Computed values

crystal & case & theory & remark & H$_{rel}$ (298 K, separated reactants as zero) [kJ/mol] \\
\hline
reactant complex of the gas-phase protolysis Pt(CH3)(cod)F + HF → Pt(cod)F2 + CH4 & singlet; cod: 1,5-cyclooctadiene & r2SCAN-D4//ωB97X-D3(BJ) & not checked against measurements & -62.9 \\